Computed values

[r²SCAN+rVV10] CsHfS3 [C2/c]: average volume per atom = 29 A^3/atom